| crystal | space group | method | magnetic moment [Bohr magnetons per atom] |
|---|---|---|---|
| cubic ZnLu2S4 | Fd-3m | DFT-r2SCAN | 0.00 |
| monoclinic ThCuBa2NaSe5 | Cm | r2SCAN+rVV10 | 0.00 |
| tetragonal Th3Mn2Ge2O4 | I4/mmm | DFT-r2SCAN | 0.00 |
| Li4VBr6F | I-4m2 | r2SCAN+rVV10 | 0.00 |
| RbBeB3O6 | R3 | r2SCAN+rVV10 | 0.00 |
| Ti3NiAl5 | Imma | DFT-r2SCAN | 0.24 |
| trigonal Ca3SeS2 | P-3m1 | DFT-r2SCAN | 0.00 |
| monoclinic Fe2Tl7F11 | C2/m | r2SCAN+U | 0.00 |